First-principles data

According to rev-vdW-DF2, the reaction Al(C2H5)2(Cp)* → Al(C2H5)(Cp)* + C2H5* on Al-terminated NiAl(100) has a Al-C distance in the transition state (breaking bond) of 3.60 Å, a magnitude of the transition state's imaginary frequency (rigid slab) of 123 cm-1 and a zero-point correction to the forward barrier of -0.05 eV.